Calculations on Ba3Mn2ZrO9 (P63/mmc) with r2SCAN+SOC yield a magnetic anisotropy energy density of -0.13 MJ/m³ and a magnetic anisotropy energy (MAE) of -0.080 meV per magnetic atom.